Computed values

crystal & space group & functional & theoretical density [g/cm3] & formation energy ΔE$_{cp}$ relative to the most competing phases [meV atom⁻¹] & atomization energy per atom [eV atom⁻¹] \\
\hline
SrThV$_{2}$O$_{8}$ & I$\bar{4}$m2 & r²SCAN & 5.12 & -48 & 6.53 \\